DFT results

Compound & Symmetry & System & Method & Result \\
\hline
AuBe55 & P-6 & element: Au & r2SCAN, harmonic & r2SCAN frequency of the lowest optical mode at Γ (negative values denote imaginary frequencies) 128 cm^-1; max. phonon frequency at q = 0 (r2SCAN, without NAC) 712 cm^-1; DFT (r2SCAN) frequency of the lowest-lying period-doubling lattice mode (imaginary taken as negative) 76 cm^-1; softest unstable phonon frequency calculated with the r2SCAN functional (negative, or 0 if there is none) 0 cm^-1; maximum phonon frequency (r2SCAN) 714 cm^-1; average phonon frequency (r2SCAN) 498 cm^-1 \\
AcSBr & R-3m & - & r2SCAN+rVV10, harmonic & r2SCAN frequency of the lowest optical mode at Γ (negative values denote imaginary frequencies) 56 cm^-1; max. phonon frequency at q = 0 (r2SCAN, without NAC) 243 cm^-1; DFT (r2SCAN) frequency of the lowest-lying period-doubling lattice mode (imaginary taken as negative) 34 cm^-1; softest unstable phonon frequency calculated with the r2SCAN functional (negative, or 0 if there is none) 0 cm^-1; maximum phonon frequency (r2SCAN) 283 cm^-1; average phonon frequency (r2SCAN) 134 cm^-1 \\
B1 thorium monoselenide & - & - & r2SCAN, harmonic & r2SCAN frequency of the lowest optical mode at Γ (negative values denote imaginary frequencies) 185 cm^-1; max. phonon frequency at q = 0 (r2SCAN, without NAC) 185 cm^-1; DFT (r2SCAN) frequency of the lowest-lying period-doubling lattice mode (imaginary taken as negative) -38 cm^-1; softest unstable phonon frequency calculated with the r2SCAN functional (negative, or 0 if there is none) -38 cm^-1; maximum phonon frequency (r2SCAN) 191 cm^-1 \\
SrNb$_{2}$O$_{3}$(PO$_{4}$)$_{2}$ & R32 & - & r2SCAN, harmonic & r2SCAN frequency of the lowest optical mode at Γ (negative values denote imaginary frequencies) -7 cm^-1; max. phonon frequency at q = 0 (r2SCAN, without NAC) 1200 cm^-1; DFT (r2SCAN) frequency of the lowest-lying period-doubling lattice mode (imaginary taken as negative) 33 cm^-1; maximum phonon frequency (r2SCAN) 1215 cm^-1 \\
Ac$_{8}$(AsO$_{3}$)$_{7}$(AsO$_{4}$) & P1 & - & r2SCAN, harmonic & r2SCAN frequency of the lowest optical mode at Γ (negative values denote imaginary frequencies) 45 cm^-1; max. phonon frequency at q = 0 (r2SCAN, without NAC) 901 cm^-1; DFT (r2SCAN) frequency of the lowest-lying period-doubling lattice mode (imaginary taken as negative) 29 cm^-1; softest unstable phonon frequency calculated with the r2SCAN functional (negative, or 0 if there is none) 0 cm^-1; maximum phonon frequency (r2SCAN) 909 cm^-1; average phonon frequency (r2SCAN) 314 cm^-1 \\
Sr2AlNbO6 & Fm-3m & - & r2SCAN, harmonic & r2SCAN frequency of the lowest optical mode at Γ (negative values denote imaginary frequencies) 44 cm^-1; max. phonon frequency at q = 0 (r2SCAN, without NAC) 849 cm^-1; DFT (r2SCAN) frequency of the lowest-lying period-doubling lattice mode (imaginary taken as negative) 92 cm^-1; softest unstable phonon frequency calculated with the r2SCAN functional (negative, or 0 if there is none) 0 cm^-1; maximum phonon frequency (r2SCAN) 849 cm^-1; average phonon frequency (r2SCAN) 351 cm^-1 \\